DFT results

Crystal	Space group	Method	Result
Cd2PdO4	Pbam	r2SCAN	average QTAIM atomic volume of Cd 14.0 Å^3; average QTAIM atomic volume of Pd 11.2 Å^3; average QTAIM atomic volume of O 11.3 Å^3
CsGe3TaO9	P-6c2	r2SCAN	average QTAIM atomic volume of Cs 35.8 Å^3; average QTAIM atomic volume of Ge 7.9 Å^3; average QTAIM atomic volume of Ta 8.9 Å^3; average QTAIM atomic volume of O 16.8 Å^3